Computed values

We ran DFT (r2SCAN) on the (102) surface of stannite InZn₂CuS₄ and found that its adsorption energy of whole H2 in r2SCAN is -0.07 eV.
When the (110) surface of Cu₂LiSi in Fm3̄m is calculated with DFT (r2SCAN), the adsorption energy of whole H2 in r2SCAN is -0.08 eV.
We ran DFT (r2SCAN) on the (100) surface of Sc2GaAs in Cmcm and found that its adsorption energy of whole H2 in r2SCAN is -0.27 eV.
We ran DFT (r2SCAN) on the (110) surface of LiAlSi in F-43m and found that its adsorption energy of whole H2 in r2SCAN is -0.08 eV.
We ran DFT (r2SCAN) on the (100) surface of SnIn₆Ba in P4/mmm and found that its adsorption energy of whole H2 in r2SCAN is -0.08 eV.
When the (101̄0) surface of InHg₅Sm₃ in P6₃/mcm is calculated with DFT (r2SCAN), the adsorption energy of whole H2 in r2SCAN is -0.22 eV.
We ran DFT (r2SCAN) on the (100) surface of Pd₂Dy₂Ge₃ in Cmcm and found that its adsorption energy of whole H2 in r2SCAN is -0.17 eV.
We ran DFT (r2SCAN) on the (01-12) surface of CeCuGeH in P-3m1 and found that its adsorption energy of whole H2 in r2SCAN is -0.12 eV.
When the (201) surface of Sc3TiN4 in Cmmm is calculated with DFT (r2SCAN), the adsorption energy of whole H2 in r2SCAN is -0.11 eV.
We ran DFT (r2SCAN) on the (111) surface of LaGeBi in Cmcm and found that its adsorption energy of whole H2 in r2SCAN is -0.11 eV.
When the (110) surface of tetragonal tungsten bronze Ta₅Ba₃O₁₅ is calculated with DFT (r2SCAN), the adsorption energy of whole H2 in r2SCAN is -0.16 eV.
We ran DFT (r2SCAN) on the (111̄) surface of Ir₂Ca₂Si in C2/c and found that its adsorption energy of whole H2 in r2SCAN is -0.07 eV.
When the (101) surface of IrY₂O₆ in P2₁2₁2₁ is calculated with DFT (r2SCAN), the adsorption energy of whole H2 in r2SCAN is -0.19 eV.
We ran DFT (r2SCAN) on the (011) surface of SnMo5O8 in P21/c and found that its adsorption energy of whole H2 in r2SCAN is -0.22 eV.
When the (201̄) surface of Gd₂Na₂Sb₂Se₉ in C2/m is calculated with DFT (r2SCAN), the adsorption energy of whole H2 in r2SCAN is -0.14 eV.
We ran DFT (r2SCAN) on the (010) surface of TiSnO4 in Cmmm and found that its adsorption energy of whole H2 in r2SCAN is -0.17 eV.
We ran DFT (r2SCAN) on the (001) surface of RuLa₅Te₄ in I4/m and found that its adsorption energy of whole H2 in r2SCAN is -0.28 eV.
When the (311) surface of CuAl2O4 in Fd-3m is calculated with DFT (r2SCAN), the adsorption energy of whole H2 in r2SCAN is -0.23 eV.
We ran DFT (r2SCAN) on the (001) surface of Nb₂Sr₃O₇ in I4/mmm and found that its adsorption energy of whole H2 in r2SCAN is -0.14 eV.
When the (011̄3) surface of hexagonal perovskite Nb₄Ba₅O₁₅ is calculated with DFT (r2SCAN), the adsorption energy of whole H2 in r2SCAN is -0.13 eV.
When the (101̄) surface of Bi₄Zn₂Sr₃ in C2/m is calculated with DFT (r2SCAN), the adsorption energy of whole H2 in r2SCAN is -0.12 eV.
When the (010) surface of wolframite-type scandium niobate is calculated with DFT (r2SCAN), the adsorption energy of whole H2 in r2SCAN is -0.14 eV.
When the (010) surface of Sc₄As₃Se in Cmmm is calculated with DFT (r2SCAN), the adsorption energy of whole H2 in r2SCAN is -0.14 eV.
When the (001) surface of low-temperature Al₁₁Mn₄ is calculated with DFT (r2SCAN), the adsorption energy of whole H2 in r2SCAN is -0.29 eV.
When the (201) surface of LaSnO in P4/nmm is calculated with DFT (r2SCAN), the adsorption energy of whole H2 in r2SCAN is -0.06 eV.
We ran DFT (r2SCAN) on the (010) surface of bismuth nickelate (BiNiO₃) in P2₁/c and found that its adsorption energy of whole H2 in r2SCAN is -0.05 eV.
We ran DFT (r2SCAN) on the (0001) surface of Y₅Ge₃ in P6₃/mcm and found that its adsorption energy of whole H2 in r2SCAN is -0.14 eV.
When the (010) surface of HgCu₂GeSeS₃ in Cm is calculated with DFT (r2SCAN), the adsorption energy of whole H2 in r2SCAN is -0.06 eV.
We ran DFT (r2SCAN) on the (110) surface of Al₄FeMn in P4/mmm and found that its adsorption energy of whole H2 in r2SCAN is -0.16 eV.
When the (100) surface of holmium sesquiselenide (Ho₂Se₃) in Fddd is calculated with DFT (r2SCAN), the adsorption energy of whole H2 in r2SCAN is -0.17 eV.
We ran DFT (r2SCAN) on the (100) surface of titanium monoantimonide (TiSb) in Fm3̄m and found that its adsorption energy of whole H2 in r2SCAN is -0.26 eV.
When the (100) surface of Mn6FeSnN2 in P4/mmm is calculated with DFT (r2SCAN), the adsorption energy of whole H2 in r2SCAN is -0.20 eV.